Simulation summary

ScHf$_5$N$_4$ (space group #12), (201) slab by LDA => surface energy σ 2.54 J/m2
Sr$_3$FeRhO$_6$ (space group #167), (01$\bar{1}$2) slab by r²SCAN (remark: may be polar) => surface energy σ 1.38 J/m2
HgBeSe$_2$ (space group #122), (110) slab by band alignment (HSE06, as a correction to r²SCAN+rVV10) => CBM energy above the H⁺/H₂ level at pH 7 (HSE06) -0.12 eV, band-edge overpotential for oxygen evolution χ(O₂) at pH 7 (HSE06) 0.79 eV, lower of the HER and OER driving forces at pH 7 for the most stable facet (HSE06) -0.12 eV
Sr3Al2O6 (space group I4/mmm) by r²SCAN => electronic dielectric permittivity ε$_{el}$ (r2SCAN meta-GGA) 3.41